First-principles data

Cd3Zn2SSe4 (space group R3m, #160)
functional: r²SCAN+D4
enthalpy of formation: -0.78 eV per atom

Be2ZnTe3 (space group Cc, #9)
functional: HSE
enthalpy of formation: -0.53 eV per atom